Simulation summary

NbZr₂Te₆ (space group No. 12) / DFT-PBEsol / V/N 27.2 A^3/atom
2H-CuAlO2 (space group P63/mmc) / DFT-PBEsol / ΔHf -2.16 eV atom⁻¹
TiNbBr₆ (space group No. 225), at 1 GPa / MACE-MPA-0 (machine-learned potential) / V/N 34.7 A^3/atom
Cs₂SeBr₆ (space group No. 225) / r2SCAN+D3(BJ)-ATM / static k value 7.4
W₄Se₇Te (space group No. 156), -3.6% biaxial strain in the (0001) plane / PET-MAD-S 1.6+D3(BJ) (machine-learned potential) / strain energy 39.15 meV per atom / average in-plane normal stress (+ tensile, − compressive) -8.490 GPa
CrNbS2Se2 (space group P2/m), -1.2% uniaxial strain along [010] / vdW-DF2 / electronic density of states near the Fermi level (within about 0.2 eV) 0.367 states/eV per atom / spin polarization ratio near the Fermi energy 15.74 % / largest on-site spin moment 2.631 Bohr magnetons
HfMoSe₄ (space group No. 10), on the lattice of HfVSe4 / LDA (VWN) / net spin moment 0.00 Bohr magnetons per atom
PdNi (space group R-3m) / DFT (r2SCAN) / electronic density of states near the Fermi level (within about 0.4 eV) 0.718 states/eV per atom / spin polarization ratio near the Fermi energy -55.53 % / largest on-site spin moment 1.036 Bohr magnetons
Mo2Se3Te (space group Imm2), -1.5% biaxial strain in the (010) plane / DFT (LDA) (remark: doubtful) / electron effective mass m* 0.52 m0
AuIn (space group No. 123), started as Cmmm / DFT-PBE / V/N 21.3 A^3/atom
In₅Al₂N₇ (space group No. 5), -0.8% biaxial strain in the (001) plane / DFT-PBEsol / cell parameter a 10.68 angstrom / lattice parameter b 4.763 angstrom / c 7.643 angstrom / mass per unit volume 6.267 g cm⁻³ / average nearest-neighbour interatomic distance 2.003 angstrom / d_min(In–first shell) 2.132 angstrom
Na2HCl (space group R-3m), +1% biaxial strain in the (10-10) plane / PET-OMat-S+D3(BJ) (machine-learned potential) / lowest zone-center optical phonon frequency (negative if imaginary) 130.1 cm⁻¹